Calculated properties

Compound	Case	Functional	Remark	EA [eV]
HfZrSnS6	two-dimensional crystal, +1.2% biaxial strain in its plane	DFT (PBEsol)	-	6.02
Mg2PbBr6	sheet	PW91	-	3.53
WTe2	sheet, +0.5% biaxial strain in its plane	r2SCAN meta-GGA	-	3.83
Pt2SSe2Te	two-dimensional crystal	DFT (PBE)	doubtful	4.87